Computed values

Compound & Symmetry & Method & Volume [Å3/atom] \\
\hline
Y$_{3}$PdZn$_{2}$ & P$\bar{3}$m1 & OFR2 & 21.5 \\
MgHfIrGa & F-43m & DFT-LDA & 15.5 \\